crystal; symmetry; system; functional; remark; result
rhombohedral Sb10Se3; R-3m; neutral vacant Sb site (site 3 of 5), supercell of 52 atoms; r²SCAN+D3(BJ)-ATM; -; density of states within about 0.4 eV of the Fermi level 0.214 states/eV per atom
cubic Ni3AuC; Pm-3m; Cu incorporated on the Au sublattice, 1 of 8 replaced; DFT-HSE06; doubtful: the cell isn't fully relaxed; "density of states within about 0.4 eV of the Fermi level 0.256 states/eV per atom; spin polarisation near the Fermi level -9.62 %; net spin moment of the cell 16.63 μB; largest spin moment on one atom 0.718 μB"
tetragonal BeZnS2; I-42d; Ga incorporated on the Zn sublattice, 1 of 8 replaced; DD-r²SCANH; doubtful; "net spin moment of the cell 0.500 μB; largest spin moment on one atom 0.165 μB"
BaPt2Al2; Cmme; -; r²SCAN+SOC; -; density of states within about 0.4 eV of the Fermi level 0.528 states/eV per atom
tetragonal UCoGa5; P4/mmm; neutral interstitial Co, supercell of 28 atoms; DFT-r2SCAN; -; "density of states within about 0.4 eV of the Fermi level 0.542 states/eV per atom; spin polarisation near the Fermi level 10.83 %; largest spin moment on one atom 2.060 μB"
Co2NiAg; I4/mmm; (100) surface, 5.4 Å film; PBEsol+DMFT; -; "largest lasting moment of a d shell in the paramagnet 1.814 μB; largest instantaneous moment of a d shell 1.929 μB"
Au3CuIn; -; (100) film, slab thickness of about 8 Å, indexed in the ordered cell, In atoms nearest the surface replaced with Ga; DFT-HSE06; -; calculated band gap 0.0 eV
tetragonal SrZn3Ga; I4mm; Sn incorporated on the Ga sublattice, 1 of 5 replaced; DFT-r2SCAN; -; substitution energy -0.1 eV